bare wurtzite ZnO(10-10), top Zn atom (originally bonded to 3 O) carrying 1 acnac (the surface has 1 H on its O atoms; acnac = 4-iminopent-2-en-2-olate), 1.34 nm² cell
functional: r2SCAN+rVV10
Bader charge of the Zn atom: 1.31 e
total Bader charge of the ligands: -0.63 e
outward displacement of the Zn atom: 0.34 Å
length of the Zn atom's shortest bond to the surface: 1.90 Å
number of the Zn atom's remaining bonds to the surface: 3